Calculated properties

According to DFT-PBEsol, FeCo2Pt (P4/mmm, No. 123) has a magnetic moment of 1.60 μB/atom.
At the DFT-r2SCAN level, RbFeO6Cl (P312) shows a magnetic moment of 0.22 μB/atom.
At the DFT-r2SCAN level, FeMn2CoAl2 (I4/mmm, No. 139) shows a magnetic moment of 1.77 μB/atom.
According to vdW-DF-cx, CrMo2Fe6Si3 (Immm, No. 71) has a magnetic moment of 0.46 μB/atom.
According to PBEsol+SOC, Ni3In (Pm-3m, No. 221) has a magnetic moment of 0.17 μB/atom.
At the DFT-r2SCAN level, ZnGdPtGe2 (I-4m2, No. 119) shows a magnetic moment of 1.41 μB/atom.
According to sX-LDA, rhombohedral lanthanum iron oxide has a magnetic moment of 1.00 μB/atom. Experiment gives LaFeO3 (orthorhombic perovskite, Pnma) a saturation moment per atom of 0.0088 μB (single crystal, in a saturating field, weak ferromagnetic moment of canted antiferromagnet).
According to SCAN+rVV10, MnAl (Pm-3m) (+2% biaxial strain in the (111) plane, other dimensions held) has a magnetic moment of 1.69 μB/atom.